crystal, space group, method, result
Ag4La, I4/mmm, r2SCAN meta-GGA, small-sphere absorption in water over the 400–700 nm range 36 μm²/μm³; small-sphere absorption in water over the 700–1350 nm range 5.1 μm²/μm³
TaTlS3, Pnma, r2SCAN meta-GGA, mean atoms-in-molecules (AIM) charge on Tl 0.69 e; mean atoms-in-molecules (AIM) charge on Ta 2.18 e; mean atoms-in-molecules (AIM) charge on S -0.96 e